{"compound": "amorphous oxide with a metal composition of In:Ga:Zn = 5:1:3", "system": "O atom (bonded to 4 In; 3.55 Å from the defect) at interstitial H (charge +1; as a hydroxyl; nearest metals Zn at 2.3 Å, In at 2.6 Å, In at 2.7 Å, In at 2.8 Å and In at 2.9 Å)", "method": "r2SCAN", "remark": "not checked against measurements; a learned potential made the glass; without the cell's charged background, about 0.2 eV higher per unit of positive charge; with the core hole its sign may differ", "O 1s BE shift (initial state only) vs. mean O BE of the defect-free film [eV]": 0.31, "initial-state O 1s core-level binding energy shift relative to the same atom in the defect-free structure [eV]": 0.21}